Calculated properties

compound	theory	shortest Ta–N bond length between adsorbate and surface [Å]	shortest Ta(adsorbate)–Ta(surface) bond length [Å]	shortest H–Ta bond length between adsorbate and surface [Å]	Ta–H bond length in the adsorbate [Å]
TaH on N-terminated ε-TaN(10-11)	rev-vdW-DF2	1.97	2.77	1.93	1.91